First-principles data

[AM05] tetragonal Ta₂MoGa₂ [P4/mbm]: mean density of states in a window of roughly ±0.4 eV centred on E_F = 0.381 states/eV per atom
[r2SCAN+rVV10] monoclinic NbFeS₅ [P2₁/m] (remark: doubtful; without LO-TO splitting): highest-frequency Γ mode without LO–TO splitting = 587 cm^-1
[MS-PBEl] Sr2CaLaIr [P4/mmm], neutral Ir vacancy, 30-atom cell, from the pure elements (remark: doubtful: it includes the strain energy of another functional's geometry): E_form = 0.67 eV
[HSE12] orthorhombic Hf₂Zr₁₀AlGaSb₄ [Imm2]: theoretical bandgap = 0.00 eV
[r2SCAN meta-GGA] tetragonal HfIr₂In [I4/mmm], (100) facet, slab thickness = 6.4 Å: mean distance to the closest neighbouring atom = 2.723 Å, vertical distance between the film's topmost and bottommost nuclei = 5.265 Å, min. internuclear distance = 2.644 Å
[HSE06 hybrid DFT] rhombohedral MgBiO₃ [R3], Pb_Bi center (site 1 of 2), 25% Pb substitution: theoretical energy gap between occupied and unoccupied states = 0.850 eV, total magnetization of the cell = 1 Bohr magnetons, largest on-site spin moment = 0.190 Bohr magnetons
[r2SCAN+D3(BJ)] tetragonal Ag₆SiSO₈ [I4₁/amd], Se_Ag center (5-fold site), 1 out of 12: theoretical widest gap in the density of states around E_F = 0.387 eV, theoretical energy gap between occupied and unoccupied states = 0.204 eV
[r2SCAN+SOC] tetragonal Pd₅HgSe [P4/mmm], Cl_Se center, 1 out of 4 (remark: doubtful: it includes the strain energy of another functional's geometry): substitution energy E_sub = 1.56 eV